Simulation summary

When C10H10O4S2 (P-1) is calculated with r2SCAN+D3(BJ), the electron effective mass is 1.66 m₀.
We ran PBEsol on La3Au3Sb2AsH3 (R3, No. 146) and found that its bulk modulus is 83 GPa.
When Ba2MoAgO6 (C2/m, No. 12) is calculated with PBEsol, the electronic density of states near the Fermi level (within about 0.2 eV) is 0.346 states/eV per atom.
We ran PBEsol on NbCr3C4 (Pm-3m, No. 221) and found that its net magnetic moment μ is 0.46 μ_B/atom.
When ordered Ba0.5Sr0.25Ca0.25S (P2/m, No. 10) is calculated with GLLB-SC, the directionally averaged hole effective mass (harmonic mean) is 0.766 m₀.
We ran r2SCAN on vacancy-ordered double perovskite Rb2SeBr6 (-2.4% uniaxial strain along [111]) (remark: doubtful) and found that its electron effective mass is 0.38 m₀.
We ran PET-OMat-S+D3(BJ) (machine-learned potential) on ordered Cd0.5Zn0.5Se0.25Te0.75 (Amm2, No. 38) and found that its ΔHf is -0.40 eV per atom.
When Fe2PtPdNi4 (P4/mmm, No. 123) is calculated with r2SCAN, the atomic volume is 12.2 Å³/atom.
We ran PET-OMat-S (machine-learned potential) on Cu2Ag (I4/mmm) and found that its stiffness matrix element C44 is 60.87 GPa, its Poisson's ratio (Hill) is 0.374, its aggregate compressional wave velocity VP is 4.148 km s⁻¹, its shear sound speed (polycrystalline) is 1.858 km s⁻¹ and its Debye temperature from elastic constants is 260.0 K.
We ran rVV10 on ordered ZnPb2I5.5Br0.5 (Pm, No. 6) and found that its atomic volume is 40.7 Å³/atom.
When Ga2TeSe4 (I4/m) (-1% uniaxial strain along [001]) is calculated with CAM-B3LYP, the computed smallest direct gap is 5.075 eV, the ΔE vs. the undeformed cell is 0.722 meV/atom and the uniaxial normal stress (compression negative) is -0.871 GPa.
When Mn2Cu9Sb (P4/mmm, No. 123) (at 3 GPa) is calculated with r2SCAN, the net magnetic moment μ is 0.75 μ_B/atom.